{"compound": "formation of SiH2CH3* and H* from SiH3CH3* on the Ni/Si-terminated NiSi(111) slab with Cl preadsorbed at an areal density of 6.9 nm⁻²", "system": "1.16 nm² cell", "method": "optB88-vdW//rev-vdW-DF2", "remark": "not checked against measurements; the layer rearranges into a higher form than its reference, and a lower one may exist", "reaction energy with each species adsorbed separately [eV]": -0.11}
{"compound": "reaction PtO(Cp)* → Pt(Cp)* + O* on Pt(111)", "method": "optB88-vdW//rev-vdW-DF2", "remark": "this method puts whole depositions too far uphill; an adsorbate's ring lies on the surface, and has nearly left its metal", "reaction energy with each species adsorbed separately [eV]": -0.36}
{"compound": "low quartz SiO2(0001) with 9.7 F per square nanometre", "system": "etch step (*O)2SiF2 + ClF3(g) → (*O)SiF3 + *OClF2 (ClF3 breaking the Si-O back bond), 1.44 nm² cell", "method": "HSE06-D3(BJ)//r2SCAN+rVV10", "remark": "not checked against measurements", "ΔE_rxn (separated reactants → product, most favourable site found) [eV]": 0.51}
{"compound": "Si(100)-(2×1) surface with one NH2 and one H per dimer (all NH2 on the same side of the dimer row)", "system": "etch step (*Si)2(*SiH)Si(NH2) + HBr(g) → (*Si)2(*SiH)SiBr + NH3(g) (HBr replacing NH2), 1.18 nm² cell", "method": "rev-vdW-DF2//r2SCAN+rVV10", "remark": "not checked against measurements", "overall reaction energy (isolated reactants to isolated products) [eV]": -0.80, "energy of the adsorbed products relative to the separated reactants [eV]": -1.03, "desorption energy of the gas-phase product [eV]": 0.23}
{"compound": "the reaction cyclo[CCHCHCHCHCH]* + O* → cyclo[CCCHCHCHCH]* + OH* on Ir(100)", "method": "r2SCAN+rVV10//rev-vdW-DF2", "remark": "not checked against measurements", "reaction energy with each species adsorbed separately [eV]": -0.37}
{"compound": "the reaction Zr(CH3O)(MeCp)2(CH3)* → Zr(CH3O)(MeCp)2(CH2)* + H* on Si-terminated ZrSi2(021) (axes c < a < b)", "method": "rev-vdW-DF2", "remark": "this method puts whole depositions too far uphill", "reaction energy with each species adsorbed separately [eV]": -0.82}
{"compound": "GaN(0001), with OH on three in four of the top Ga atoms and H2O on the rest", "system": "reaction O-H* + InMe3 → O-InMe2* + CH4 (first ligand exchange), 1.05 nm² cell", "method": "r2SCAN+rVV10", "remark": "not checked against measurements; the polar slab has an unscreened field", "reaction energy from separated reactants to separated products, best site found [eV]": -2.28}
{"compound": "surface F-transfer reaction Al(N(CH3)2)2* + ZrF4* → Al(N(CH3)2)2F* + ZrF3* on ZrAl3(110) (D023 structure, Al-terminated)", "method": "RPBE//rev-vdW-DF2", "remark": "this method puts whole depositions too far uphill", "reaction energy with each species adsorbed separately [eV]": 0.29}
{"compound": "CCCC(C)O* → CCCCC* + O* on η2-CuAl(001) (Al/Cu-terminated, axis convention b < c < a)", "method": "RPBE//rev-vdW-DF2", "remark": "not checked against measurements; the surface itself rearranges", "reaction energy with each species adsorbed separately [eV]": -0.92}
{"compound": "dissociation of adsorbed H2O into adsorbed OH and H on PF3-precovered Ru(0001) (2.9 PF3 per nm²)", "system": "1.02 nm² cell", "method": "r2SCAN+rVV10//rev-vdW-DF2", "remark": "not checked against measurements", "reaction energy with each species adsorbed separately [eV]": -0.45}
{"compound": "the reaction SiHI2* → SiI2* + H* on Si-terminated HfSi(210) (axes b < c < a)", "method": "r2SCAN+rVV10//rev-vdW-DF2", "remark": "not checked against measurements; an adsorbate has partly split", "reaction energy with each species adsorbed separately [eV]": 0.08}
{"compound": "reaction HI* + O* → OH* + I* on Mo/Si-terminated tetragonal MoSi2(110)", "method": "RPBE//rev-vdW-DF2", "remark": "not checked against measurements", "reaction energy with each species adsorbed separately [eV]": -0.86}
{"compound": "a-SiO_x with x = 1.5 (simulation cell: Si44O66)", "system": "reaction Si-O + HCl → Si-Cl + H-O of one molecule with one Si-O bond, at one 1.66 Å bond picked for a low transition state, with the attacked Si bonded to 3 O and 1 Si, and the leaving O to 2 Si at an angle of 121° to the bond", "method": "PBE0-D3(BJ) on r2SCAN+rVV10 geometries", "remark": "the same calculation in r2SCAN+rVV10 missed its lab check on reaction energies; the glass is a bond-switching model", "reaction energy ΔE referenced to the isolated molecule and the bare glass, negative if favorable [eV]": 0.22}
{"compound": "the reaction Al(CH3CH(CH2)CH3)2* + CuCl* → Al(CH3CH(CH2)CH3)2Cl* + Cu* on Al/Cu-terminated θ-CuAl2(101)", "method": "r2SCAN+rVV10//rev-vdW-DF2", "remark": "this method puts whole depositions too far uphill", "reaction energy with each species adsorbed separately [eV]": -0.18}
{"compound": "amorphous-phase ZrO2", "system": "reaction Zr-O + H2S → Zr-SH + H-O of one molecule with one Zr-O bond, at one 2.01 Å bond picked for a low transition state, with the attacked Zr bonded to 6 O, and the leaving O to 3 Zr at angles of 99° and 151° to the bond", "method": "r2SCAN+rVV10", "remark": "this method missed its lab check on reaction energies; a learned potential made the glass; other bonds change too; the search is unsure in glasses with a metal; the attacked bond doesn't fully break", "reaction energy ΔE referenced to the isolated molecule and the bare glass, negative if favorable [eV]": 0.33}
{"compound": "amorphous-phase GeSe2", "system": "reaction Se-Se + HBr → Se-Br + H-Se of one molecule with one Se-Se bond, at one 2.36 Å bond picked as typical, with the attacked Se bonded to 1 Ge and 1 Se, and the leaving Se to 1 Se and 1 Ge at an angle of 101° to the bond", "method": "rev-vdW-DF2 on r2SCAN+rVV10 geometries", "remark": "the same calculation in r2SCAN+rVV10 missed its lab check on reaction energies; a learned potential made the glass", "reaction energy ΔE referenced to the isolated molecule and the bare glass, negative if favorable [eV]": 0.23}
{"compound": "surface step BH3* + I* → BH2* + HI* on an Mo(321) slab carrying 6.3 preadsorbed I atoms per nm²", "system": "1.11 nm² cell", "method": "optB88-vdW//rev-vdW-DF2", "remark": "not checked against measurements; an adsorbed state may be short-lived", "reaction energy with each species adsorbed separately [eV]": 1.37}
{"compound": "the reaction cyclo[C(CH3)(SiH)CHCHCHCH]* → cyclo[C(CH3)(Si)CHCHCHCH]* + H* on Sc/Si-terminated ScSi(010) (axes c < a < b)", "method": "optB88-vdW//rev-vdW-DF2", "remark": "not checked against measurements", "reaction energy with each species adsorbed separately [eV]": -0.15}
{"compound": "reaction (EtCp)* → cyclo[C(CHCH3)CHCHCHCH]* + H* on Co/Si-terminated CoSi2(110)", "method": "rev-vdW-DF2", "remark": "not checked against measurements", "reaction energy with each species adsorbed separately [eV]": -0.24}
{"compound": "(2×1)-reconstructed Ge(100) carrying one H on every dimer atom", "system": "etch step H(g) → H (on its neighbour Ge), with the surface's Ge-Ge parted (the first reaction of H• near the Ge-Ge back bond of (*Ge)2(*GeH)GeH), 1.28 nm² cell", "method": "RPBE//r2SCAN+rVV10", "remark": "not checked against measurements", "ΔE_rxn (separated reactants → product) [eV]": -0.95}
{"compound": "InN(0001) with H background coverage around the reaction site", "system": "reaction C2H5* → H* + C2H4(g) (β-hydride elimination; the group's β H atom goes to the In atom that bore the alkyl) at two neighbouring top atoms (In-C2H5 and In-H), H on three top atoms in four, 1.30 nm² cell", "method": "RPBE//r2SCAN+rVV10", "remark": "not checked against measurements", "reaction energy with products at infinite separation [eV]": 0.87, "reaction energy, final state = products on the surface before desorption [eV]": 0.79, "product desorption energy [eV]": 0.08}
{"compound": "the reaction CH3CH2CH2CH2* → CH3CH2CH2CH* + H* on Rh(100)", "method": "rev-vdW-DF2", "remark": "not checked against measurements", "reaction energy with each species adsorbed separately [eV]": -0.30}
{"compound": "reaction Si(CH3)2(N(CH3)2)* → Si(CH3)(N(CH3)2)* + CH3* on W(110)", "method": "RPBE//rev-vdW-DF2", "remark": "not checked against measurements", "reaction energy with each species adsorbed separately [eV]": -0.57}
{"compound": "elementary reaction *Al(Me-amd)(C2H5)2 → *Al(Me-amd)(C2H5) + *C2H5 on RuAl(110) (Al/Ru termination)", "system": "Me-amd: N,N'-dimethylacetamidinate", "method": "RPBE//rev-vdW-DF2", "remark": "this method puts whole depositions too far uphill", "reaction energy with each species adsorbed separately [eV]": -0.60}
{"compound": "amorphous MgSiO3", "system": "reaction Si-O + HBr → Si-Br + H-O of one molecule with one Si-O bond, at one 1.62 Å bond picked as typical, with the attacked Si bonded to 4 O, and the leaving O to 1 Si and 2 Mg at angles of 100° and 141° to the bond", "method": "r2SCAN+rVV10", "remark": "this method missed its lab check on reaction energies; a learned potential made the glass; other bonds change too; the search is unsure in glasses with a metal; the molecule falls apart with no barrier; the attacked bond doesn't fully break; includes a lasting rearrangement of the glass", "reaction energy ΔE referenced to the isolated molecule and the bare glass, negative if favorable [eV]": 1.45}
{"compound": "AlClI_ads → AlCl_ads + I_ads on aluminum-terminated Ni2Al3(10-11)", "method": "rev-vdW-DF2", "remark": "this method puts whole depositions too far uphill", "reaction energy with each species adsorbed separately [eV]": -0.55}
{"compound": "borosilicate glass with four B to 15 Si (modelled as Si30B8O72)", "system": "reaction Si-O + HCl → Si-Cl + H-O of one molecule with one Si-O bond, at one 1.63 Å bond picked for a low product, with the attacked Si bonded to 4 O, and the leaving O to 1 B and 1 Si at an angle of 137° to the bond", "method": "r2SCAN on r2SCAN+rVV10 geometries", "remark": "the same calculation in r2SCAN+rVV10 missed its lab check on reaction energies; the glass is a bond-switching model", "reaction energy ΔE referenced to the isolated molecule and the bare glass, negative if favorable [eV]": -0.10}
{"compound": "Re(0001) at a terrace loading of 3.8 Br/nm²", "system": "etch step *ReBr3 + *Br → ReBr4(g) (the Re is an adatom, and takes Br from the terrace), 1.05 nm² cell", "method": "rev-vdW-DF2//r2SCAN+rVV10", "remark": "not checked against measurements; other bonds change too; the open-shell product is less sure", "ΔE_rxn (to separated products) [eV]": 5.76, "E_des of the gaseous product [eV]": 5.74}
{"compound": "amorphous InGaZnO4", "system": "reaction Ga-O + H2O → Ga-OH + H-O of one molecule with one Ga-O bond, mean over 3 typical bonds", "method": "PBE0-D3(BJ) on r2SCAN+rVV10 geometries", "remark": "the same calculation in r2SCAN+rVV10 missed its lab check on reaction energies; a learned potential made the glass; the search is unsure in glasses with a metal; many such bonds gave no path; at some sites the attacked bond doesn't fully break; at some sites it includes a lasting rearrangement of the glass", "reaction energy ΔE referenced to the isolated molecule and the bare glass, negative if favorable [eV]": 0.65}
{"compound": "the reaction CH2CH* → C2H2* + H* on Al-terminated NiAl(100)", "method": "RPBE//rev-vdW-DF2", "remark": "not checked against measurements", "reaction energy with each species adsorbed separately [eV]": -0.27}
{"compound": "amorphous La2Si2O7", "system": "reaction La-O + H2 → La-H + H-O of one molecule with one La-O bond, at one 2.36 Å bond picked for a low transition state and for a low product, with the attacked La bonded to 7 O, and the leaving O to 3 La at angles of 109° and 110° to the bond", "method": "r2SCAN on r2SCAN+rVV10 geometries", "remark": "the same calculation in r2SCAN+rVV10 missed its lab check on reaction energies; a learned potential made the glass; other bonds change too; the search is unsure in glasses with a metal; the attacked bond doesn't fully break", "reaction energy ΔE referenced to the isolated molecule and the bare glass, negative if favorable [eV]": -0.09}
{"compound": "amorphous-phase Nb2O5", "system": "reaction Nb-O + NH3 → Nb-NH2 + H-O of one molecule with one Nb-O bond, at one 2 Å bond picked as typical, with the attacked Nb bonded to 6 O, and the leaving O to 2 Nb at an angle of 148° to the bond", "method": "r2SCAN+rVV10", "remark": "this method missed its lab check on reaction energies; a learned potential made the glass; other bonds change too; the search is unsure in glasses with a metal; the attacked bond doesn't fully break", "reaction energy ΔE referenced to the isolated molecule and the bare glass, negative if favorable [eV]": 0.35}